## perovskite NaFeF3
HSE06 results
magnetic moment: 0.80 μB/atom

## tetragonal Co2 Ni7 Pd2 Pt1 (I4mm)
PBEsol results
magnetic moment: 0.75 μB/atom

## tetragonal Co1 Fe1 Ge2 Sc1 (I-4m2), (100) surface, 7.7 Å slab
HISS results
magnetic moment: 0.83 μB/atom

## monoclinic Ag2 Cu3 F8 (C2/m), (110) surface, 15.3 Å slab
optPBE-vdW results
magnetic moment: 0.23 μB/atom

## monoclinic C1 Mn1 O3 (P2/c)
MS-B86bl results
remark: not the ground state
magnetic moment: 1.00 μB/atom

## cubic Fe1 Ga1 Hf1 Ir1 (F-43m), (110) surface, 6.5 Å slab
HSE06 results
magnetic moment: 0.53 μB/atom

## monoclinic Cu2 Hf1 Mg2 O8 Si1 (C2/m)
HSE06 results
magnetic moment: 0.14 μB/atom

## Co3 Ga1 Mg2, (10-10)-oriented slab, about 8 Å thick, orientation given in the ordered crystal's axes, with copper in place of the outermost cobalt
r2SCAN results
magnetic moment: 0.60 μB/atom